DFT results

At the HSE06 level, oxygen vacancy with 2 incorporated chlorine atoms near the interface of amorphous Al2O3 on amorphous InGaZnO4 (0.2 Å into the amorphous InGaZnO4 from interface 1) (remark: one site in one model; its depth differs with its charge; not checked against measurements) shows an Eb relative to 2 free Cl atoms (positive if bound), at fixed charge q = +1 of 3.30 eV. According to HISS, oxygen vacancy with 2 incorporated chlorine atoms near the interface of amorphous SiO2 on amorphous InGaZnO4 (1.3 Å into the amorphous InGaZnO4 from interface 1) (remark: one site in one model; its depth differs with its charge; not checked against measurements) has an Eb relative to 2 free Cl atoms (positive if bound), at fixed charge q = +1 of 3.33 eV, an Eb relative to 2 free Cl atoms (positive if bound), at fixed charge q = 0 of 4.43 eV and an Eb relative to 2 free Cl atoms (positive if bound), EF at the CBM of a-InGaZnO4 of 4.43 eV.